DFT results

SrMnRhGe₂ (strontium manganese rhodium germanide) in I4̄m2 was studied in PBEsol, where its magnetization M equals 0.48 μB/atom.
Within rVV10, a sheet of F₂NiS₆ in C2/m (2 layers) (remark: not the ground state) is found to have a magnetization M of 0.22 μB/atom.
Within HSE06, a (0001) film of MnPt₂Ni₉ intermetallic (about 12 Å thick ({111} on the underlying cubic axes), with Co for the outermost Ni) is found to have a magnetization M of 1.32 μB/atom.
RuRhCo in I4mm was studied in r2SCAN (remark: doubtful), where its magnetization M equals 0.59 μB/atom.
Within EV93, Co₃Pt₄Ni intermetallic in I4/mmm is found to have a magnetization M of 1.02 μB/atom.
A (10-10) film of Sc₂Co₃Al intermetallic (about 9 Å thick (on the ordered crystal's own axes), with Fe for the outermost Co) was studied in PBEsol, where its magnetization M equals 0.27 μB/atom.
NiPtO3 in R-3 was studied in r2SCAN+rVV10 (remark: not the ground state), where its magnetization M equals 0.40 μB/atom.
Within PBEsol, a (100) film of FeIr₂Rh intermetallic (about 8 Å thick ({110} on the underlying tetragonal axes), with Cr for the outermost Fe) is found to have a magnetization M of 0.54 μB/atom.
The (001) facet of NiFe intermetallic in I4₁/amd (12.4 Å film) was studied in PBEsol, where its magnetization M equals 1.70 μB/atom.
samarium orthoniobate in C2/c was studied in HISS, where its magnetization M equals 0.83 μB/atom.
Within HSE06, the (001) facet of Fe₂Ir intermetallic in Cmcm (4.0 Å film) (remark: not the ground state) is found to have a magnetization M of 2.30 μB/atom.
Within PBEsol+U, GdCuGa₃ intermetallic in I4mm is found to have a magnetization M of 1.43 μB/atom.
A (100) film of Co₃Si (cobalt silicide) (about 8 Å thick, with Rh for the outermost Co) was studied in r2SCAN, where its magnetization M equals 0.66 μB/atom.
The (11-20) surface of AuCrTe2 in R-3m (7.9 Å film) was studied in PBEsol, where its magnetization M equals 0.76 μB/atom.
Within r2SCAN, BaAg2VSe2S2 in C2 is found to have a magnetization M of 0.13 μB/atom.
Within PBEsol, the Cu3Au-type Mn₃Sb(111) surface (6.5 Å film) is found to have a magnetization M of 1.43 μB/atom.